Simulation summary

compound	space group	system	method	calculated VBM–CBM gap [eV]
ordered AlP$_{0.8}$Sb$_{0.2}$	#160	+1% equibiaxial strain in (0001)	MGGAC	0.79